Simulation summary

Q: What does r²SCAN+rVV10//rev-vdW-DF2 give for the reaction NiCp(NO)* → Ni(Cp)* + NO* on Ni(111) (remark: the same calculation in rev-vdW-DF2 missed its lab check)?
A: The activation barrier relative to the adsorbed reactant is 0.52 eV and the transition-state energy relative to the gas-phase reactant is -2.05 eV.

Q: What does r²SCAN+rVV10//rev-vdW-DF2 give for the reaction Ti(C6H6)(NH2)* → Ti(C6H6)* + NH2* on N/Ti-terminated TiN(100) (remark: the same calculation in rev-vdW-DF2 missed its lab check)?
A: The activation barrier relative to the adsorbed reactant is 1.48 eV.